Computed values

When orthorhombic AgCNTe (Pnnm) is calculated with PBEsol, the electron effective mass is 0.52 m_e.

When triclinic B5P2AsSb2 (P1) is calculated with HSE03, the electron effective mass is 0.28 m_e.

When a sheet of monoclinic TaOI2 (C2/m) (1 monolayer) is calculated with r2SCAN+D3(BJ), the electron effective mass is 0.70 m_e.

We ran HSEsol on monoclinic ZrRb2Cl4Br2 (C2/m) (remark: doubtful) and found that its electron effective mass is 2.10 m_e.

We ran PBEsol on tetragonal SnAg2BeS4 (I-4) and found that its electron effective mass is 0.16 m_e.

We ran LDA on rhombohedral ZnCd4S5 (R3m) and found that its electron effective mass is 0.12 m_e.

When a sheet of hexagonal nickel(IV) oxide (P63mc) (1 monolayer) is calculated with r2SCAN+rVV10, the electron effective mass is 0.98 m_e.

We ran r2SCAN on triclinic SnAgFrCl5F (P1) and found that its electron effective mass is 0.90 m_e.

We ran r2SCAN on Ag2CdSnTe2SSe (P1) (remark: doubtful: the gap is so narrow that the bands may be inverted) and found that its electron effective mass is 0.06 m_e.

We ran HSE06 on triclinic NbRbI2Cl4 (P-1) (remark: doubtful) and found that its electron effective mass is 1.76 m_e.

We ran MS0 on InAl2Se3 (C2/m) (remark: doubtful) and found that its electron effective mass is 0.36 m_e.

We ran r2SCAN on orthorhombic nickel(II) metavanadate (Amm2) (remark: doubtful) and found that its electron effective mass is 2.28 m_e.